Computed values

compound	system	functional	remark	lowest unoccupied orbital energy ε_LUMO of the slab relative to E_vac (post-step, any volatile product removed) [eV]
NH2/H-terminated Si(100)-(2×1) (one of each per dimer, all NH2 on one side of the row)	etch step (*Si)2(*SiH)Si(NH2) + HF(g) + H2O(g) → (*Si)2SiF(NH2) + *SiH2 + H2O(g) (HF breaking the Si-Si dimer bond, with H2O as the proton's relay), 1.18 nm² cell	r2SCAN+rVV10	its k-points omit Γ, so the gap may be too wide	-2.92